{"compound": "EuLu₂Po₄", "space_group": "P2/m, No. 10", "method": "r2SCAN+rVV10", "μ_0M_s [T]": 0.32, "spin polarisation at the Fermi level [%]": 98}